DFT (LDA) run on tetragonal Ga6InP7 [I-4m2] (remark: doubtful: it includes the strain energy of another functional's geometry) finished: formation enthalpy = -0.37 eV atom⁻¹
WC run on tetragonal AuVTi2 [P4/mmm] finished: formation enthalpy = -0.27 eV atom⁻¹
DFT-HSE06 run on tetragonal CaRbAs [P4/nmm] finished: formation enthalpy = -0.95 eV atom⁻¹
SevenNet-0 (machine-learned potential) run on orthorhombic MoTa3 [Immm] finished: formation enthalpy = -0.17 eV atom⁻¹
DFT-HSE06 run on tetragonal Au2Mg2Ca [I4/mmm] finished: formation enthalpy = -0.60 eV atom⁻¹
TM run on ZrTaRu2 [P4/mmm] finished: formation enthalpy = -0.48 eV atom⁻¹
DFT (LDA) run on rhombohedral IrNaSe2 [R3m] (remark: doubtful: it includes the strain energy of another functional's geometry) finished: formation enthalpy = -0.57 eV atom⁻¹
DFT-HSE06 run on Ti3C [Immm] finished: formation enthalpy = -0.53 eV atom⁻¹
DFT-r2SCAN run on MgSc2N [R-3m] finished: formation enthalpy = -1.10 eV atom⁻¹
DFT-PBEsol run on orthorhombic Au2Nb [Immm] finished: formation enthalpy = -0.16 eV atom⁻¹
SevenNet-l3i5 (machine-learned potential) run on MgAu2Sn [P4/mmm] finished: formation enthalpy = -0.32 eV atom⁻¹
PET-MAD-S 1.6 (machine-learned potential) run on hexagonal BeNaP [P-6m2] finished: formation enthalpy = -0.57 eV atom⁻¹